First-principles data

Compound & Symmetry & Case & Functional & Result \\
\hline
ordered Ba0.25Sr0.75O2 & Immm & - & r2SCAN & hole effective mass (harmonic mean over directions) 2.571 m_0 \\
Cs2OsCl6 & Fm-3m & neutral Cs vacancy, 36-atom cell & r2SCAN & density of states within about 0.4 eV of the Fermi energy 0.397 states/eV per atom; degree of spin polarisation around EF -99.95 %; net spin magnetization integrated over the cell 9 μ_B; largest atomic spin magnetic moment 1.688 μ_B \\